Computed values

formula  symmetry  method  calculated smallest direct band-gap energy E<sub>g</sub>,dir [eV]  calculated band gap in the presence of spin-orbit coupling [eV]
Al1 Ga1 Ra1 Se4  P4/nbm, no. 125  HSE06  3.21  2.81
Bi1 Cd1 Cs1 Te3  Cmcm, no. 63  HSE06  1.51  0.71